* Li2CdSiO4 (space group Pmn21), at 300 K: DFT (r2SCAN) lattice thermal conductivity (a) 9.1 W/(m K), lattice thermal conductivity (b) 4.2 W/(m K), lattice thermal conductivity (c) 6.9 W/(m K)
* BaSi2-type BaGe2, evaluated at temperature T = 600 K: DFT (r2SCAN) lattice thermal conductivity 0.56 W/(m K), isotopically pure lattice thermal conductivity 0.57 W/(m K), lattice thermal conductivity in 100 nm grains 0.50 W/(m K), lattice thermal diffusivity 0.42 mm²/s, isochoric heat capacity 1.34 MJ/(m³ K), heat capacity weighted anharmonic linewidth percent of frequency 5.8
* CuCdGaS3 (space group Cm), evaluated at temperature T = 600 K: DFT (r2SCAN) lattice thermal conductivity (a) 2.5 W/(m K), lattice thermal conductivity (b) 3.1 W/(m K), lattice thermal conductivity (c) 2.4 W/(m K)
* InAlTe3 (space group Cc), at 600 K: r²SCAN+rVV10 lattice thermal conductivity (a) 1.2 W/(m K), lattice thermal conductivity (b) 0.88 W/(m K), lattice thermal conductivity (c) 1.3 W/(m K)
* Gd2Si2O7 (space group P21/c), evaluated at temperature T = 600 K: DFT (r2SCAN) lattice thermal conductivity 1.8 W/(m K), isotopically pure lattice thermal conductivity 1.8 W/(m K), lattice thermal conductivity in 100 nm grains 1.6 W/(m K), lattice thermal diffusivity 0.58 mm²/s, isochoric heat capacity 3.09 MJ/(m³ K), heat capacity weighted anharmonic linewidth percent of frequency 3.7
* ZnSiP (space group C2/m), evaluated at temperature T = 600 K: DFT (r2SCAN) lattice thermal conductivity (a) 7.5 W/(m K), lattice thermal conductivity (b) 8.8 W/(m K), lattice thermal conductivity (c) 1.9 W/(m K)
* Gd3MnGaS7 (space group P63), evaluated at temperature T = 600 K: DFT (r2SCAN) lattice thermal conductivity (a) 0.84 W/(m K), lattice thermal conductivity (b) 0.84 W/(m K), lattice thermal conductivity (c) 1.2 W/(m K)
* La3SbO4Cl4 (space group Pmm2), evaluated at temperature T = 300 K: DFT (r2SCAN) lattice thermal conductivity 2.1 W/(m K), isotopically pure lattice thermal conductivity 2.1 W/(m K), lattice thermal conductivity in 100 nm grains 1.8 W/(m K), lattice thermal diffusivity 1.1 mm²/s, isochoric heat capacity 1.90 MJ/(m³ K), heat capacity weighted anharmonic linewidth percent of frequency 3.9
* Ca3Bi2 (space group P-3m1), evaluated at temperature T = 300 K: r²SCAN+rVV10 lattice thermal conductivity 2.0 W/(m K), isotopically pure lattice thermal conductivity 2.0 W/(m K), lattice thermal conductivity in 100 nm grains 1.3 W/(m K), lattice thermal diffusivity 1.7 mm²/s, isochoric heat capacity 1.15 MJ/(m³ K), heat capacity weighted anharmonic linewidth percent of frequency 3.7
* GeIrS (space group P21/c), evaluated at temperature T = 600 K: DFT (r2SCAN) lattice thermal conductivity 10 W/(m K), isotopically pure lattice thermal conductivity 10 W/(m K), lattice thermal conductivity in 100 nm grains 6.1 W/(m K), lattice thermal diffusivity 4.2 mm²/s, isochoric heat capacity 2.41 MJ/(m³ K), heat capacity weighted anharmonic linewidth percent of frequency 0.78
* NaIO2F2 (space group Cmcm), at 300 K: DFT (r2SCAN) lattice thermal conductivity 1.6 W/(m K), isotopically pure lattice thermal conductivity 1.6 W/(m K), lattice thermal conductivity in 100 nm grains 1.4 W/(m K), lattice thermal diffusivity 0.71 mm²/s, isochoric heat capacity 2.21 MJ/(m³ K), heat capacity weighted anharmonic linewidth percent of frequency 7.6
* CsYbCoS3 (space group Cmcm), at 300 K: r²SCAN+rVV10 lattice thermal conductivity (a) 4.1 W/(m K), lattice thermal conductivity (b) 0.96 W/(m K), lattice thermal conductivity (c) 2.0 W/(m K)
* SrSbF7 (space group P-1), evaluated at temperature T = 300 K: DFT (r2SCAN) lattice thermal conductivity 0.97 W/(m K), isotopically pure lattice thermal conductivity 0.97 W/(m K), lattice thermal conductivity in 100 nm grains 0.88 W/(m K), lattice thermal diffusivity 0.42 mm²/s, isochoric heat capacity 2.31 MJ/(m³ K), heat capacity weighted anharmonic linewidth percent of frequency 5.7
* CaZn(CO3)2 (space group R-3), evaluated at temperature T = 600 K: DFT (r2SCAN) lattice thermal conductivity 2.4 W/(m K), isotopically pure lattice thermal conductivity 2.4 W/(m K), lattice thermal conductivity in 100 nm grains 2.1 W/(m K), lattice thermal diffusivity 0.73 mm²/s, isochoric heat capacity 3.21 MJ/(m³ K), heat capacity weighted anharmonic linewidth percent of frequency 6.0
* Ge(SeO3)2 (space group P21/c), evaluated at temperature T = 300 K: DFT (r2SCAN) lattice thermal conductivity 10 W/(m K), isotopically pure lattice thermal conductivity 10 W/(m K), lattice thermal conductivity in 100 nm grains 6.0 W/(m K), lattice thermal diffusivity 4.8 mm²/s, isochoric heat capacity 2.11 MJ/(m³ K), heat capacity weighted anharmonic linewidth percent of frequency 1.3
* ordered NaMgAs0.5P0.5 (space group P4mm), evaluated at temperature T = 300 K: DFT (r2SCAN) lattice thermal conductivity 1.9 W/(m K), isotopically pure lattice thermal conductivity 2.0 W/(m K), lattice thermal conductivity in 100 nm grains 1.5 W/(m K), lattice thermal diffusivity 1.1 mm²/s, isochoric heat capacity 1.74 MJ/(m³ K), heat capacity weighted anharmonic linewidth percent of frequency 5.4